Calculated properties

α-cristobalite SiO2(101) surface with 4.9 single silanol groups per nm², band of the O-H stretch of OH bonded to Si (one mode per cell) at the reacting site after the step O-H* + RuCpEt(CO)2 → O-Ru(C5H5)(CO)2* + C2H6, 1.6 nm² cell by r2SCAN+rVV10 (remark: such values missed their lab check in r2SCAN+rVV10; the product may have lower forms) → band position (harmonic approximation) 3793 cm-1, anharmonic frequency (Morse estimate) 3606 cm-1, harmonic frequency of the deuterated isotopologue (D replacing H) 2762 cm-1